hydroxylated α-Al2O3(0001) (15.3 bridging OH/nm²), surface Al atom (bonded to 5 O; 1.3 Å below the adsorbate-free surface's top heavy atom) beside the adsorbed product of the step OH* + MeSO3H → O3SMe* + H2O, at a coverage of 0.73/nm²; HSE06 ΔSCF on r²SCAN+rVV10 geometries (remark: its lab check passed, but had no case like this; its calibration, in a metal, may not carry over; the product may have lower forms); binding energy E_b of the aluminum 2p3/2 level with respect to the vacuum level of the surface without adsorbates (calibrated to one measured line) 77.96 eV